DFT results

r²SCAN gives SbB4As3O16 (space group I-4) a shear modulus of 39 GPa and a Young's modulus of 95 GPa.
r²SCAN gives BaSr₃Be₄F₁₆ (space group P4̄) a shear modulus of 30 GPa and a Young's modulus of 79 GPa.
r²SCAN gives Hf₄Ta₄GeSi₈As₃SeS₃ (space group P4mm) a shear modulus of 94 GPa and a Young's modulus of 231 GPa.
r2SCAN+rVV10 gives Cs₂PbC₁₄Bi₆ (space group P1) a shear modulus of 30 GPa and a Young's modulus of 75 GPa.